DFT results

transition-state theory on optB88-vdW//r2SCAN+rVV10 gives the reaction O-H* + Hf(NMe2)4 → O-Hf(NMe2)3* + HNMe2 (Hf(NMe2)4 = tetrakis(dimethylamido)hafnium) at a full inhibitor layer of pivalic acid (bound by tBuCOOH + OH* → C5H9O2* + H2O; 3.3 per nm²) on amorphous HfO2 with 6.7 OH per nm² (1.19 nm² cell, gas at 10 Pa) (remark: not checked against measurements; a surface atom is drawn up, over an unknown barrier; an unconfirmed saddle; one patch of a glass that a learned potential made; with estimated vibrations) a log10 of net reaction events per site per second at 150 °C, disregarding competing reactions of -24.4, a log10 of net reaction events per site per second at 250 °C, disregarding competing reactions of -20.8 and a log10 of net reaction events per site per second at 350 °C, disregarding competing reactions of -18.3.

B2GP-PLYP-D3(BJ)//ωB97X-D3(BJ) predicts that dissociative electron attachment to gas-phase MoF3Cl3 yielding F⁻ and MoF2Cl3 (remark: not checked against measurements) has a thermochemical reaction threshold ΔE(0 K) of -0.18 eV.